First-principles data

[r2SCAN meta-GGA] (010)-oriented Ga2GeMgO6 surface [C2/c, monoclinic], 10.4 Å thick layer: calculated band gap = 2.49 eV
[HISS] (001)-oriented Ni6Pt5V surface [Immm, orthorhombic], 11.3 Å thick layer: calculated band gap = 0.00 eV
[HISS+SOC] (11-20)-oriented ordered Hf0.5Zr0.5B2 surface [P6/mmm, hexagonal], 4.7 Å thick layer: calculated band gap = 0.00 eV
[MN15] KTaO3 [P4mm]: calculated band gap = 5.25 eV; vs measured: KTaO3 (perovskite, Pm-3m): band gap 3.5 eV (approximate)
[HSE06 hybrid DFT] (010)-oriented AuCa4N2Sn surface [Amm2, orthorhombic], 7.0 Å thick layer: calculated band gap = 0.00 eV
[HSE06 hybrid DFT] FeCo2Ni5 [Cmmm]: calculated band gap = 0.00 eV
[HSE06 hybrid DFT] Sc6SiSe5, (010) film, about 12 Å thick ({110} on the underlying cubic axes), with Al for the outermost Sc: calculated band gap = 0.00 eV
[HSE06 hybrid DFT] FeRuTi6, thin (100)-oriented layer, thickness ≈ 11 Å, indexed as {110} in the underlying tetragonal cell, Ni substituted for the outermost Fe: calculated band gap = 0.00 eV
[r2SCAN meta-GGA] cubic double perovskite Ba2HoO6Ta: calculated band gap = 2.81 eV
[HSE06 hybrid DFT] stannite Cu2HgGeS4 [I-42m], (100) surface, 8.2 Å film: calculated band gap = 0.00 eV; vs measured: bulk Cu2HgGeS4 (high-temperature orthorhombic, Pmn21): band gap 1.6 eV
[HSE06 hybrid DFT] MgPt3Ga3 [R-3], (10-11) surface, 11.0 Å film: calculated band gap = 0.00 eV
[HSE06+D3(BJ)] BrHHfSe [R3m, rhombohedral], atomically thin sheet, 1-layer-thick film: calculated band gap = 2.97 eV
[HSE06 hybrid DFT] (100)-oriented Ag8Cu surface [P-1, triclinic], 9.4 Å thick layer: calculated band gap = 0.00 eV
[r2SCAN+SOC] Ru [Fm-3m, cubic]: calculated band gap = 0.00 eV; vs measured: Ru (phase not stated): band gap 0 eV (a metal, no gap)
[DFT (PBEsol)] (11-20)-oriented PdSrTe surface [P-6m2, hexagonal], 9.2 Å thick layer: calculated band gap = 0.59 eV
[HSE06 hybrid DFT] (100)-oriented FeHf6Ni surface [I4/mmm, tetragonal], 8.9 Å thick layer: calculated band gap = 0.00 eV
[HSE06 hybrid DFT] (100)-oriented Co4Ni8Pt surface [C2/m, monoclinic], 11.7 Å thick layer: calculated band gap = 0.00 eV
[BEEF-vdW] (001)-oriented Co2Ni surface [I4_1/amd, tetragonal], 5.2 Å thick layer: calculated band gap = 0.00 eV
[DFT (PBEsol)] (110)-oriented Co4GaSc5 surface [P4/mmm, tetragonal], 8.8 Å thick layer: calculated band gap = 0.00 eV
[DFT-LDA] PbCdSnTe3 [Imm2]: calculated band gap = 0.00 eV
[r2SCAN meta-GGA] (100)-oriented ClHfS2Tl surface [P2_1/m, monoclinic], 16.0 Å thick layer: calculated band gap = 1.94 eV
[HSE06 hybrid DFT] (110)-oriented Ba4CaZn surface [P4/mmm, tetragonal], 8.7 Å thick layer: calculated band gap = 0.00 eV
[DFT-LDA] AlBN2 [P-4m2], (100) surface, 4.2 Å film: calculated band gap = 0.91 eV
[HSEsol] BaScAuTe3 [P21/m]: calculated band gap = 0.70 eV